First-principles data

sinoite (disilicon dinitride oxide), interstitial gold atom by r²SCAN -> d_min(Au–N), q = +2 2.28 Å, d_min(Au–O), q = 0 2.55 Å, d_min(Au–Si), q = -1 2.41 Å
α-gallium nitride, interstitial gold atom by HSE06 -> d_min(Au–N), q = +1 1.94 Å, d_min(Au–N), q = 0 1.97 Å